Within r2SCAN, MgAg2Ga2 (space group R-3m) is found to have a reflectivity at 450 nm of 78 %, a reflectivity at 550 nm of 73 %, a reflectivity at 633 nm of 69 % and a reflectivity at 650 nm of 68 %.
Y3Ni2Zn4 (space group #12) was studied in r2SCAN, where its reflectivity at 450 nm equals 59 %, its reflectivity at 550 nm equals 60 %, its reflectivity at 633 nm equals 64 % and its reflectivity at 650 nm equals 65 %.